Calculated properties

one Ga atom on free-standing monolayer 1H-MoS2 with O in place of one S of the upper face by RPBE on r2SCAN+rVV10 geometries (remark: not checked against measurements) → through-layer migration barrier for an atom landing on the upper face, relative to its landing site 5.32 eV, penetration barrier from below, relative to the landing site 5.07 eV
single Rh atom on freestanding monolayer 1H-MoTe2 with an O_Te substitutional defect in the upper face by RPBE on r2SCAN+rVV10 geometries (remark: not checked against measurements; a trap on the path costs more to leave; from below, a trap on the path costs more to leave) → through-layer migration barrier for an atom landing on the upper face, relative to its landing site 0.40 eV, penetration barrier from below, relative to the landing site 0.70 eV
single Ti atom on suspended single-layer 1T-PtS2 with one V_S in the top face by RPBE on r2SCAN+rVV10 geometries (remark: not checked against measurements; the top is a crossing of two electronic states; a trap on the path costs more to leave; from below, a trap on the path costs more to leave; assumes that the spin changes freely) → through-layer migration barrier for an atom landing on the upper face, relative to its landing site 2.01 eV, penetration barrier from below, relative to the landing site 0.17 eV
one Ta atom on free-standing single-layer 1H-MoS2 with a lone substitutional Nb on one Mo position by r2SCAN+rVV10 (remark: not checked against measurements; a trap on the path costs more to leave; assumes that the spin changes freely) → Eb for penetration through the sheet, from the landing site 1.67 eV